First-principles data

(1 0 0) TiSi2-type titanium digermanide surface, 3.7-Å-thick slab by DFT (PBEsol) => mean distance to the nearest neighbour 2.516 Å, distance between the film's outermost nuclei 2.389 Å, shortest distance between two atoms 2.443 Å
(10-10) NaBaP surface (P-62m), 13.6-Å-thick slab by HSE06@PBE => electron affinity 1.62 eV
(0001) alpha-gallium oxide surface (R-3c), 11.2-Å-thick slab by DFT (PBEsol) => calculated band gap 2.80 eV; vs observed: bulk Ga2O3 (α, corundum, R-3c): band gap = 5.1 eV
Ti3Co3GeSi2 (P31m), v(Ti)^0, supercell size: 27 atoms by DFT-LDA => density of states within about 0.4 eV of the Fermi level 0.741 states/eV per atom
(1 0 0) SnHfO4 surface (Cmmm), 13.5-Å-thick slab by LAK => ionization energy 7.78 eV
TiMoN2 (P63/mmc), V substituting for Mo, 1 in 8 by DFT (PBE) => density of states within about 0.4 eV of the Fermi level 0.577 states/eV per atom
(1 1 1) FeIr3 surface (Pm-3m), 4.3-Å-thick slab by revPBE (remark: doubtful: it includes the strain energy of another functional's geometry) => surface energy 2.14 J/m2
Hg3PbS4 (Pm-3m) by DFT (PBEsol) (remark: doubtful: the cell and its end members may not have kept one structure) => energy of mixing from PbS and HgS in the Fm-3m structure 16.77 meV/atom
SbVTe4, two-dimensional structure by DFT (PBE) => density of states within about 0.4 eV of the Fermi level 0.539 states/eV per atom, spin polarisation near the Fermi level 30.04 %, largest spin moment on one atom 1.214 μB
Li2NbBiO6 (R3) by DFT (PBE) => mean electron mass 0.67 m_e
TiS2 (titanium disulfide) (P-3m1), two-dimensional structure, 2 ML by r2SCAN+rVV10 => electron affinity 5.86 eV
(1 1 0) B2 YCu surface, 12.1-Å-thick slab by DFT (PBEsol) => mean distance to the nearest neighbour 2.855 Å, distance between the film's outermost nuclei 9.792 Å, shortest distance between two atoms 2.788 Å